Calculated properties

At the GW (G0W0@PBE) level, wurtzite aluminium antimonide (P63mc) shows a theoretical E_g^dir of 1.571 eV. In experiments on AlSb (zincblende, F-43m), the smallest direct gap is 2.22 eV.
According to r²SCAN, GaInScN3 (Cm) (remark: doubtful: it includes the strain energy of another functional's geometry) has a ΔH_f of -0.85 eV atom⁻¹.
According to PET-OMat-S+D3(BJ) (machine-learned potential), Sn2SiGe7C10 (C2) (+0.75% shear strain between [100] and [001]) has a strain energy per atom of 0.465 meV/atom and a shear stress of 1.419 GPa.
According to GLLB-SC, TiO2 (P3221) (remark: doubtful) has a m_h* (harmonic average over directions) of 2.078 m₀. In experiments on TiO2 (anatase, I41/amd), the hole mass is 0.8 m_e (298 K).
According to MACE-MPA-0 (machine-learned potential), NbMoN2 (P-3m1) has a polycrystalline shear modulus in the Voigt-Reuss-Hill approximation of 172.2 GPa, a modulus of elasticity (Hill average) of 448.3 GPa, a C11 of 572.6 GPa, a C12 of 254.2 GPa, a C13 of 244.2 GPa and a C33 of 796.1 GPa.
At the PBEsol level, Cd6SSe2Te3 (C2/m) shows a Cd-site bond length averaged over the 6 nearest neighbours of 2.899 angstrom.
At the PBEsol level, TiSnMg2O6 (P4/mmm) shows a theoretical bandgap of 0.96 eV.
According to PBE, Sn2ZrHfO8 (Pmmm) has a m_h* (harmonic average over directions) of 1.784 m₀, a polycrystalline shear modulus in the Voigt-Reuss-Hill approximation of 90.61 GPa and a modulus of elasticity (Hill average) of 233.8 GPa.
According to TPSS, Cu2ZnP2 (I4/mmm) (on the lattice of LiCu2P2) has a D(E) averaged from about 0.2 eV below to about 0.2 eV above E_F of 0.299 states/eV per atom.
At the r²SCAN level, InAl3AsBi3 (Cm) (+2.4% biaxial strain in the (001) plane, other dimensions held) shows a mean distance to the closest neighbouring atom of 2.683 angstrom, a min. Al–1NN distance of 2.528 angstrom and a longest Al bond length in the first coordination shell of 2.853 angstrom.
At the SevenNet-0 (machine-learned potential) level, PtCr3SeTe3 (P3m1) shows a lowest ω_opt(Γ) (< 0 if imaginary) of -43.66 cm⁻¹.
At the PBE level, WMoReS9 (P3m1) (remark: without LO-TO splitting) shows a maximum zone-center phonon frequency (no LO-TO splitting) of 487 cm⁻¹.
According to PBE, Cd2BaP2 (P-3m1) (+1% biaxial strain in the (11-20) plane) has a cell volume per atom of 26.5 Å3/atom.
According to PBEsol, ordered In0.25Al0.75As (Amm2) (-1.5% biaxial strain in the (010) plane) has a cell volume per atom of 23.7 Å3/atom.
At the HSE06@PBE level, 1T-PtS2 (P-3m1) (-3.6% biaxial strain in the (0001) plane) shows a theoretical bandgap of 1.43 eV. Measurements on unstrained PtS2 (P-3m1) find a band gap of 0.95 eV.
According to PBE, BaPbTi2O6 (P4/mmm) (-1% biaxial strain in the (110) plane) has a cell volume per atom of 12.6 Å3/atom.